DFT results

r²SCAN+SOC run on Hf2Co in I4/mcm, no. 140 finished: volume = 17.7 Å3/atom